{"formula": "C₁₉H₂₄N₄O₂", "sg": "P1", "xc": "r2SCAN+rVV10", "mean Bader charge (C) [e]": 0.27, "mean Bader charge (H) [e]": 0.11, "mean Bader charge (O) [e]": -1.30, "mean Bader charge (N) [e]": -1.30}
{"formula": "ScHfRuGa", "sg": "P4mm", "xc": "DFT-r2SCAN", "states at the Fermi level per eV per atom of its element (Sc 3d)": 0.22, "states at the Fermi level per eV per atom of its element (Hf 5d)": 0.28, "states at the Fermi level per eV per atom of its element (Ru 4d)": 0.38, "states at the Fermi level per eV per atom of its element (Ga 4s)": 0.067, "states at the Fermi level per eV per atom of its element (Ga 4p)": 0.13}
{"formula": "SrAu₂P", "sg": "I-4m2", "xc": "DFT-r2SCAN", "states at the Fermi level [per eV per atom]": 0.52}
{"formula": "Ba₂SrCu₂HgO₆", "sg": "P4/mmm", "xc": "r2SCAN+U", "field gradient Vzz (Ba) [×10²¹ V/m²]": 5.68, "field gradient's asymmetry (Ba)": 0.00, "quadrupole coupling size (Ba) [MHz]": 32.4, "highest NQR line (Ba) [MHz]": 16.2, "field gradient Vzz (Sr) [×10²¹ V/m²]": -6.25, "field gradient's asymmetry (Sr)": 0.00}